Calculated properties

Calculations on the InAl2N3 (010) surface in #9 (t_film = 14.6 Å) with DFT (r2SCAN) yield a calculated minimum direct band gap of 1.931 eV.
Calculations on dihafnium silicide in #140 with BLYP yield a density of states N(E) averaged over approximately EF ± 0.4 eV of 0.475 states/eV per atom.
With DFT (r2SCAN), we obtain for the (001) surface of SrNbO3 in Pnma (5.7 Å film) a work function Φ of 2.5 eV.
With r2SCAN+SOC, we obtain for the (10-10) surface of YScIr in P-62m (12.2 Å film) a work function Φ of 2.9 eV.
Calculations on a sheet of NbFeS5 in P21/m (1 layer) with hybrid DFT (HSE06) (remark: doubtful: it includes the strain energy of another functional's geometry) yield an E_form of -0.6 eV atom⁻¹.
With BLYP, we obtain for the Mg2PdAl (0001) surface in #194 (t_film = 12.9 Å) (remark: doubtful: it includes the strain energy of another functional's geometry) a surface energy per unit area of 0.5 J/m².
With SG4, we obtain for the Sn_{Bi} defect (site 2 of 2) in Sr3BiO6 in #148 (on 1 of 4 sublattice sites) a density of states N(E) averaged over approximately EF ± 0.4 eV of 0.976 states/eV per atom.
Calculations on the Cs2K2HgSb2 (11-20) surface in #166 (t_film = 15.2 Å) with hybrid DFT (HSE06) yield an ionization potential (IP) of 3.1 eV.
With r2SCAN+D3(BJ), we obtain for HfSnPtS2Se4 in #8 an E_form of -0.8 eV atom⁻¹.
With DFT (r2SCAN), we obtain for the Ba_{i}⁰ defect in ordered Ba0.5Sr0.5Ga2O4 in #162 (42-atom cell, μi = μi(pure element)) a ΔEf of 3.3 eV.
With r2SCAN+rVV10, we obtain for the (010) surface of InGaNAs in Cm (7.4 Å film) (remark: doubtful: it includes the strain energy of another functional's geometry) a surface energy per unit area of 0.5 J/m².
With DFT (r2SCAN), we obtain for the In2GaPSb2 (11-20) surface in #156 (t_film = 6.5 Å) a surface energy per unit area of 0.5 J/m².